triclinic In2O5As in P-1
functional: DFT (r2SCAN)
computed derivative of the smallest direct gap with respect to ln V: -6.78 eV
hydrostatic bulk modulus: 87.7 GPa

tetragonal Au8Pt4Ba in I4/mmm
functional: DFT (r2SCAN)
computed VBM–CBM gap: 0.0 eV

hexagonal Pd5Ni in P-62m
functional: DFT (r2SCAN)
enthalpy of formation: 0.0 eV per atom

HgCdTeS in R3m
functional: r2SCAN+rVV10
small-sphere absorption in water over the 400–700 nm range: 7.8 μm²/μm³
small-sphere absorption in water over the 700–1350 nm range: 1.6 μm²/μm³

tetragonal YGdSe2F2 in P4mm
functional: DFT (r2SCAN)
mean atoms-in-molecules (AIM) charge on Gd: 2.03 e
mean atoms-in-molecules (AIM) charge on Y: 2.12 e
mean atoms-in-molecules (AIM) charge on Se: -1.22 e
mean atoms-in-molecules (AIM) charge on F: -0.85 e

cubic Sn4Ir4La3 in I-43m
functional: DFT (r2SCAN)
real dielectric function ε1(633 nm): 6.5
Im(ε) at 633 nm: 26

orthorhombic Al2CdAu5 in Immm
functional: DFT (r2SCAN)
N(EF) with SOC: 0.31 per eV per atom

tetragonal Pt4Ca3Sr in P4/mmm
functional: DFT (r2SCAN)
modulus of rigidity: 23.7 GPa
Young's modulus of elasticity: 64.1 GPa
Poisson's ratio (μ): 0.35
calculated density: 9.43 g/cc
hydrostatic bulk modulus: 73.7 GPa
A^U: 0.90

PtCuGa2 in P-1
functional: DFT (r2SCAN)
Pt 5d contribution to N(EF) in states per eV per Pt atom: 0.21
Cu 3d contribution to N(EF) in states per eV per Cu atom: 0.081
Ga 4s contribution to N(EF) in states per eV per Ga atom: 0.066
Ga 4p contribution to N(EF) in states per eV per Ga atom: 0.27

monoclinic Ni5V3Sb5 in C2
functional: DFT (r2SCAN)
CBM effective mass: 2.40 m₀

rhombohedral GaPCl in R-3m
functional: r2SCAN+rVV10 shifted to the HSE06 gap
static index of refraction (electronic only): 2.37
high-frequency dielectric constant: 5.64
n(589 nm): 2.53
birefringence in the long-wavelength limit: 0.021
optical birefringence at 589 nm: 0.045
direct optical absorption onset E_onset at 1 μm⁻¹: 2.96 eV

monoclinic Sn3Se4 in C2/m
functional: hybrid DFT (HSE06)
computed VBM–CBM gap: 0.0 eV